When a Zn atom (bonded to 4 O; 3.83 Å from the defect) at interstitial H (charge -1; as a hydroxyl; nearest metals Ga at 2.4 Å, Zn at 2.5 Å, In at 3.1 Å, Ga at 3.4 Å and Zn at 3.6 Å) in reduced-density amorphous InGaZnO<sub>4</sub> (ρ = 5.53 g cm⁻³) is calculated with LAK on r2SCAN geometries (remark: such values missed their lab check; a learned potential made the glass; metals trap two of the electrons, and in HSE06 such forms are almost never as stable as charge +1; includes a lasting rearrangement of the glass), the zinc-67 quadrupolar coupling C_Q is 16.9 MHz. When a Zn atom (bonded to 4 O; 3.83 Å from the defect) at an O vacancy (charge 0; the missing O was bonded to 2 Ga and 1 Zn; nearest metals Zn at 1.6 Å, Ga at 1.6 Å, Ga at 2.7 Å, Zn at 3.7 Å and Ga at 3.7 Å) in gallium zinc oxide (amorphous, 1 Ga per 1 Zn) is calculated with HSE06 on r2SCAN geometries (remark: such values missed their lab check; a learned potential made the glass; the sign means little, as η is near 1), the zinc-67 quadrupolar coupling C_Q is -20.0 MHz. We ran LAK on r2SCAN geometries on a Zn atom (bonded to 4 O at 1.92 to 2.09 Å) in gallium zinc oxide (amorphous, 1 Ga per 2 Zn) (melt-quench model no. 2, without defects) (remark: such values missed their lab check; a learned potential made the glass) and found that its zinc-67 quadrupolar coupling C_Q is 22.6 MHz. When a Zn atom (bonded to 4 O; 3.24 Å from the defect) at an O vacancy (charge +2; the missing O was bonded to 1 In and 3 Zn; nearest metals Zn at 1.9 Å, In at 2.1 Å, Zn at 2.2 Å, Zn at 3.1 Å and Zn at 3.2 Å) in amorphous In-Zn oxide (In:Zn = 1:1) is calculated with r2SCAN meta-GGA (remark: such values missed their lab check; a learned potential made the glass), the zinc-67 quadrupolar coupling C_Q is 24.4 MHz and the quadrupolar asymmetry parameter η<sub>Q</sub> is 0.53. We ran r2SCAN meta-GGA on a Zn atom (bonded to 4 O; 3.02 Å from the defect) at interstitial H (charge -1; as H on metal; nearest metals In at 1.9 Å, In at 2.1 Å, Ga at 2.2 Å, Zn at 3.0 Å and Zn at 3.1 Å) in a-In–Ga–Zn–O with cation ratio In:Ga:Zn = 5:1:3 (remark: such values missed their lab check; a learned potential made the glass; usually not the lowest form at this charge) and found that its zinc-67 quadrupolar coupling C_Q is -22.0 MHz and its quadrupolar asymmetry parameter η<sub>Q</sub> is 0.56. We ran LAK on r2SCAN geometries on a Zn atom (with a share of the trapped electrons; neighbours O at 1.98, 1.99 and 2.04 Å; nearest metal Ga at 2.42 Å; 2.37 Å from the defect) at interstitial H (charge -1; as a hydroxyl; nearest metals Zn at 2.4 Å, Zn at 2.4 Å, Zn at 2.5 Å, In at 2.8 Å and In at 2.9 Å) in a-In–Ga–Zn–O with cation ratio In:Ga:Zn = 3:1:2 (remark: such values missed their lab check; a learned potential made the glass; metals trap two of the electrons, and in HSE06 such forms are almost never as stable as charge +1; the sign means little, as η is near 1) and found that its zinc-67 quadrupolar coupling C_Q is -12.3 MHz and its quadrupolar asymmetry parameter η<sub>Q</sub> is 0.89. When a Zn atom (bonded to 4 O; 3.89 Å from the defect) at an O vacancy holding two H (charge 0; as two H on metals; the missing O was bonded to 3 In; nearest metals In at 1.9 Å, In at 2.2 Å, In at 2.3 Å, Zn at 2.9 Å and Zn at 3.2 Å) in a-In–Ga–Zn–O with cation ratio In:Ga:Zn = 4:2:3 is calculated with r2SCAN meta-GGA (remark: such values missed their lab check; a learned potential made the glass), the zinc-67 quadrupolar coupling C_Q is 15.5 MHz and the quadrupolar asymmetry parameter η<sub>Q</sub> is 0.68. When a Zn atom (bonded to 4 O at 1.91 to 2.12 Å) in a-In–Ga–Zn–O with cation ratio In:Ga:Zn = 2:2:1 (melt-quench model no. 3, without defects) is calculated with HSE06 on r2SCAN geometries (remark: such values missed their lab check; a learned potential made the glass), the zinc-67 quadrupolar coupling C_Q is 21.5 MHz. We ran r2SCAN meta-GGA on a Zn atom (bonded to 4 O; 3.88 Å from the defect) at an O vacancy holding one H (charge -1; as H on metal; the missing O was bonded to 1 Ga and 2 Zn; nearest metals Zn at 1.6 Å, Zn at 1.9 Å, Ga at 2.0 Å, Zn at 2.9 Å and Ga at 3.3 Å) in a-In–Ga–Zn–O with cation ratio In:Ga:Zn = 1:1:2 (remark: such values missed their lab check; a learned potential made the glass; it may ionize in a larger cell; metals trap two of the electrons, and in HSE06 such forms are almost never as stable as charge +1) and found that its zinc-67 quadrupolar coupling C_Q is -12.9 MHz and its quadrupolar asymmetry parameter η<sub>Q</sub> is 0.75. When a Zn atom (bonded to 5 O; 3.75 Å from the defect) at an O vacancy holding one H (charge -1; as H on metal; the missing O was bonded to 1 In and 3 Zn; nearest metals In at 1.4 Å, Zn at 1.8 Å, Zn at 2.1 Å, Zn at 2.7 Å and Zn at 3.3 Å) in indium zinc oxide (amorphous, 1 In per 3 Zn) is calculated with r2SCAN meta-GGA (remark: such values missed their lab check; a learned potential made the glass; it may ionize in a larger cell; metals trap two of the electrons, and in HSE06 such forms are almost never as stable as charge +1), the zinc-67 quadrupolar coupling C_Q is -12.2 MHz and the quadrupolar asymmetry parameter η<sub>Q</sub> is 0.64. When a Zn atom (bonded to 4 O; to 5 O without the defect; 2.44 Å from the defect) at an O vacancy holding two H (charge +2; as one H on metal and a hydroxyl; the missing O was bonded to 1 In and 2 Zn; nearest metals Zn at 1.9 Å, In at 2.2 Å, Zn at 2.4 Å, In at 3.1 Å and Zn at 3.6 Å) in a-In–Ga–Zn–O with cation ratio In:Ga:Zn = 2:1:3 is calculated with r2SCAN meta-GGA (remark: such values missed their lab check; a learned potential made the glass), the zinc-67 quadrupolar coupling C_Q is 51.7 MHz and the quadrupolar asymmetry parameter η<sub>Q</sub> is 0.38. When a Zn atom (bonded to 3 O and 1 H; to 4 O without the defect; 1.74 Å from the defect) at an O vacancy holding one H (charge -1; as H on metal; the missing O was bonded to 1 Ga and 2 Zn; nearest metals Zn at 1.8 Å, Zn at 2.1 Å, Zn at 2.7 Å, Zn at 2.7 Å and Ga at 2.9 Å) in gallium zinc oxide (amorphous, 1 Ga per 5 Zn) is calculated with LAK on r2SCAN geometries (remark: such values missed their lab check; a learned potential made the glass; metals trap two of the electrons, and in HSE06 such forms are almost never as stable as charge +1), the zinc-67 quadrupolar coupling C_Q is -23.1 MHz. We ran LAK on r2SCAN geometries on a Zn atom (bonded to 5 O at 2.01 to 2.16 Å) in a-In–Ga–Zn–O with cation ratio In:Ga:Zn = 3:2:1 (melt-quench model no. 1, without defects) (remark: such values missed their lab check; a learned potential made the glass) and found that its zinc-67 quadrupolar coupling C_Q is -12.4 MHz. When a Zn atom (bonded to 4 O; 3.35 Å from the defect) at interstitial H (charge -1; as a hydroxyl; nearest metals Zn at 2.6 Å, In at 2.6 Å, In at 2.7 Å, Ga at 3.0 Å and Ga at 3.1 Å) in amorphous In-Ga-Zn oxide (In:Ga:Zn = 1:3:2) is calculated with LAK on r2SCAN geometries (remark: such values missed their lab check; a learned potential made the glass; metals trap two of the electrons, and in HSE06 such forms are almost never as stable as charge +1), the zinc-67 quadrupolar coupling C_Q is 25.6 MHz. We ran r2SCAN meta-GGA on a Zn atom (bonded to 5 O; 3.38 Å from the defect) at interstitial H (charge -1; as H on metal; nearest metals Zn at 1.7 Å, In at 1.8 Å, Zn at 2.6 Å, Ga at 3.2 Å and Zn at 3.2 Å) in a-In–Ga–Zn–O with cation ratio In:Ga:Zn = 1:1:4 (remark: such values missed their lab check; a learned potential made the glass; usually not the lowest form at this charge) and found that its zinc-67 quadrupolar coupling C_Q is 16.0 MHz and its quadrupolar asymmetry parameter η<sub>Q</sub> is 0.33. When a Zn atom (bonded to 4 O; 3.57 Å from the defect) at an O vacancy (charge 0; the missing O was bonded to 1 In and 3 Zn; nearest metals Zn at 1.6 Å, Zn at 1.7 Å, In at 2.2 Å, Zn at 2.6 Å and Zn at 3.1 Å) in amorphous In-Zn oxide (In:Zn = 1:5) is calculated with r2SCAN meta-GGA (remark: such values missed their lab check; a learned potential made the glass; the sign means little, as η is near 1), the zinc-67 quadrupolar coupling C_Q is -15.7 MHz and the quadrupolar asymmetry parameter η<sub>Q</sub> is 0.91.